First-principles data

Compound; Space group; Case; Functional; Remark; Result
Sc₂InAl₂N₅; R3̄m; -; PBEsol; -; m_h* (harmonic average over directions) 0.642 m0
La₄O₄SSe; P2/m; -; PBEsol; -; m_h* (harmonic average over directions) 1.208 m0
TiC₃O₈; C2; -; mBJ; doubtful; m_h* (harmonic average over directions) 5.990 m0
MgCd₄ZnTe₆; Cm; -0.5% biaxial strain in the (001) plane; LDA; -; m_h* (harmonic average over directions) 0.177 m0
Ga₂SiO₅; Pnnm; +0.5% biaxial strain in the (010) plane; PBE; doubtful; m_h* (harmonic average over directions) 4.246 m0
Mg₃Zn₂CdS₃Se₃; P31m; -; GLLB-SC; -; m_h* (harmonic average over directions) 0.414 m0
GaScInN₃; P3m1; -; PBE; -; "m_h* (harmonic average over directions) 0.655 m0; Hill-averaged shear modulus G_H 91.61 GPa; E_VRH 235.8 GPa; c11 342.1 GPa; c12 129.5 GPa"
MgSn₂ZnO₄; P4mm; -; rVV10; -; m_h* (harmonic average over directions) 0.741 m0